Calculated properties

compound, system, functional, remark, "ε(0/-1) − E_VBM, a-In3GaZn2O8 [eV]"
interstitial O near the interface of amorphous HfO2 on amorphous In3GaZn2O8, "5.8 Å into the amorphous In3GaZn2O8 from interface 2, bonded to 1 O at charge +2, bonded to 1 Ga + 2 In + 1 Zn at charge -2", HISS, one site in one model; a metastable level in HSE06; the glass itself may hold the carrier; the defect moves or rebonds away from this site; the same calculation in HSE06 missed its lab check, 2.42